Calculated properties

| crystal | case | functional | remark | result |
|---|---|---|---|---|
| one rhodium atom incorporated substitutionally on the silicon sublattice of TiSi2 (C54 phase) 2.8 Å below the Si/Ti-terminated (131) surface | lattice constants ordered a < b < c | BEEF-vdW on rescaled rev-vdW-DF2 geometries | the same calculation in rev-vdW-DF2 missed its lab check on pure metals | Rh_Si defect formation energy with chemical potentials from solid Rh and solid Si 0.42 eV; segregation energy E_seg with respect to the same type of site at a depth of 4.6 Å (negative if this site is favoured) -0.58 eV |
| single S-for-Ni substitution 0.1 Å under the mixed Ni–Si termination of NiSi(010) | b < a < c setting, S relaxes off-site | r²SCAN+rVV10 on rescaled rev-vdW-DF2 geometries | the same calculation in rev-vdW-DF2 missed its lab check on pure metals; metastable, as the impurity lies lower away from the site | substitution energy with S referenced to gas-phase H2S minus H2 and Ni to ferromagnetic bulk Ni -0.51 eV; segregation energy E_seg with respect to the same type of site at a depth of 5.0 Å (negative if this site is favoured) -4.06 eV |
| Pd in place of one Si atom 4.1 Å below the Si-terminated NbSi2(10-12) surface | - | r²SCAN+rVV10 on rescaled rev-vdW-DF2 geometries | the same calculation in rev-vdW-DF2 missed its lab check on pure metals | Pd_Si defect formation energy with chemical potentials from solid Pd and solid Si 1.56 eV |
| Sb-substituted TiSi(210) (one Si replaced in the terminating Si/Ti plane) | lattice parameters b < c < a | rev-vdW-DF2 | this method missed its lab check on pure metals | ΔE_sub (Sb from SbH3(g) − 3/2 H2(g), Si to Si(s)) -1.90 eV; segregation energy E_seg with respect to the same type of site at a depth of 5.0 Å (negative if this site is favoured) -2.27 eV |
| Ag-for-Ti substitution at one site 2.2 Å below the TiN(100) surface | - | r²SCAN+rVV10 on rescaled rev-vdW-DF2 geometries | the same calculation in rev-vdW-DF2 missed its lab check on pure metals; run without spin, though it may be magnetic | Ag_Ti defect formation energy with chemical potentials from solid Ag and solid Ti 6.45 eV; segregation energy E_seg with respect to the same type of site at a depth of 4.2 Å (negative if this site is favoured) -0.35 eV |
| Zr_Mo in the outermost atomic layer of Mo(100) | - | rev-vdW-DF2 | this method missed its lab check on pure metals | Zr_Mo defect formation energy with chemical potentials from solid Zr and solid Mo -1.33 eV; segregation energy E_seg with respect to the same type of site at a depth of 4.6 Å (negative if this site is favoured) -1.48 eV |